Simulation summary

| Compound | Symmetry | System | Method | Result |
|---|---|---|---|---|
| MgNiIr | Imma | (103) surface | r2SCAN | work function φ 4.38 eV |
| Zr$_7$TaC$_8$ | No. 225 | - | r2SCAN | total magnetic moment per atom 0.00 μB per atom |